When a Ga atom (neighbours O at 1.90, 1.92, 1.95 and 2.02 Å; nearest metal Ga at 2.69 Å; 1.82 Å from the defect) with the most spin in its sphere at an O vacancy holding one H (charge 0; as H on metal; the missing O was bonded to 3 Ga; nearest metals Ga at 1.8 Å, Ga at 2.0 Å, Ga at 2.1 Å, Ga at 3.2 Å and Ga at 3.4 Å) in amorphous Ga2O3 is calculated with r²SCAN (remark: not checked against measurements; a learned potential made the glass; this method's Ga and In couplings were 30 to 70% too small in two measured radicals; the isotropic part lacks core polarization; this form is never the stable one in HSE06), the Ga-69 isotropic HFCC is 2056 MHz, the ⁶⁹Ga hyperfine tensor principal component with the smallest absolute value is 1991 MHz, the gallium-69 principal hyperfine parameter A of intermediate magnitude is 1993 MHz and the largest-magnitude principal component of the gallium-69 hyperfine interaction is 2184 MHz.